DFT results

1. B-Ta2O5 (C2/c), interstitial hydrogen: r2SCAN with HSE06 band edges + a polaron self-interaction correction (remark: a lower state may be missing; a charge may not be stable; not checked against measurements) zero-phonon transition energy for hole capture by the q = 0 defect 4.20 eV, relaxation energy for hole capture in charge state 0 0.66 eV, average phonon energy for hole capture in charge state 0 90 meV, Huang–Rhys factor S (lower bound, hole capture, q = 0) 7.4, classical NMP hole-capture barrier (initial charge state 0) 4.70 eV, emission linewidth at 300 K for hole capture by the 0 charge state 0.59 eV
2. wurtzite CdSe (P63mc), P on Cd's site: r2SCAN+rVV10 with HSE06 band edges (remark: a charge may not be stable) zero-phonon transition energy for electron capture by the q = +2 defect 1.34 eV, reorganisation energy λ for electron capture by a centre of charge +2 0.44 eV, full width at half maximum of the emission band at 300 K for electron capture at charge +2 0.36 eV
3. monoclinic Ga2O3, molybdenum at the gallium position, on the 4i site with 4 O neighbours at a mean 1.85 Å: r2SCAN with HSE06 band edges (remark: an unsure finite-size correction) zero-phonon transition energy for electron capture by the q = +3 defect 2.43 eV, reorganisation energy λ for electron capture by a centre of charge +3 1.02 eV, average phonon energy for electron capture in charge state +3 83 meV, classical electron capture barrier ΔEb (initial charge +3) 0.48 eV, full width at half maximum of the emission band at 300 K for electron capture at charge +3 0.71 eV
4. zinc-blende GeSi (F-43m), interstitial N: r2SCAN with HSE06 band edges (remark: a lower state may be missing) zero-phonon transition energy for hole capture by the q = -1 defect 0.64 eV, relaxation energy for hole capture in charge state -1 0.20 eV, average phonon energy for hole capture in charge state -1 32 meV, Huang–Rhys factor S (lower bound, hole capture, q = -1) 6.1, classical NMP hole-capture barrier (initial charge state -1) 0.25 eV, emission linewidth at 300 K for hole capture by the -1 charge state 0.25 eV
5. monoclinic ZrO2 (P21/c), Fe on Zr's site: HSE06 (remark: this method missed its lab check on levels) zero-phonon transition energy for hole capture by the q = -2 defect 3.46 eV, relaxation energy for hole capture in charge state -2 0.94 eV, average phonon energy for hole capture in charge state -2 71 meV, Huang–Rhys factor S (lower bound, hole capture, q = -2) 13.3, classical NMP hole-capture barrier (initial charge state -2) 1.69 eV, peak emission energy Eem for hole capture at charge -2 (if radiative) 2.52 eV
6. tungstenite (WS2) (P6_3/mmc), cobalt at the tungsten position: HSE06 (remark: this method missed its lab check on levels) zero-phonon transition energy for hole capture by the q = -2 defect 1.03 eV, relaxation energy for hole capture in charge state -2 0.04 eV, peak emission energy Eem for hole capture at charge -2 (if radiative) 0.99 eV, emission linewidth at 300 K for hole capture by the -2 charge state 0.10 eV
7. WO3 (P2_1/c), interstitial copper: r2SCAN with HSE06 band edges (remark: a lower state may be missing) zero-phonon transition energy for hole capture by the q = +2 defect 1.64 eV, relaxation energy for hole capture in charge state +2 1.23 eV
8. molybdenite (MoS2) (P6_3/mmc), germanium at the sulfur position: HSE06 zero-phonon transition energy for hole capture by the q = -2 defect 1.01 eV, relaxation energy for hole capture in charge state -2 0.13 eV, average phonon energy for hole capture in charge state -2 25 meV, Huang–Rhys factor S (lower bound, hole capture, q = -2) 5.2, classical NMP hole-capture barrier (initial charge state -2) 1.48 eV, peak emission energy Eem for hole capture at charge -2 (if radiative) 0.88 eV
9. ordered Ge0.25Si0.75 (P-4m2), interstitial molybdenum, an ordered alloy: DD-RSH-CAM (remark: a lower state may be missing; this method missed its lab check on levels) zero-phonon transition energy for electron capture by the q = +1 defect 0.61 eV, reorganisation energy λ for electron capture by a centre of charge +1 0.06 eV, peak photon energy emitted if electron capture by the +1 charge state is radiative 0.56 eV, full width at half maximum of the emission band at 300 K for electron capture at charge +1 0.13 eV
10. 3C-SiC, interstitial potassium: DD-RSH-CAM (remark: a lower state may be missing; this method missed its lab check on levels) zero-phonon transition energy for hole capture by the q = 0 defect 2.13 eV, relaxation energy for hole capture in charge state 0 0.20 eV, average phonon energy for hole capture in charge state 0 87 meV, Huang–Rhys factor S (lower bound, hole capture, q = 0) 2.3, classical NMP hole-capture barrier (initial charge state 0) 4.73 eV, peak emission energy Eem for hole capture at charge 0 (if radiative) 1.94 eV
11. In3AlAs4 (P-43m), interstitial C, an ordered alloy: DD-RSH-CAM (remark: a lower state may be missing; this method missed its lab check on levels) zero-phonon transition energy for hole capture by the q = 0 defect 0.82 eV, relaxation energy for hole capture in charge state 0 0.59 eV
12. ordered Sc0.125Al0.875N (Cm), hafnium at the scandium position, an ordered alloy: HSE06 (remark: this method missed its lab check on levels) zero-phonon transition energy for hole capture by the q = 0 defect 4.91 eV, relaxation energy for hole capture in charge state 0 1.16 eV, average phonon energy for hole capture in charge state 0 72 meV, Huang–Rhys factor S (lower bound, hole capture, q = 0) 16.1, classical NMP hole-capture barrier (initial charge state 0) 3.02 eV, peak emission energy Eem for hole capture at charge 0 (if radiative) 3.75 eV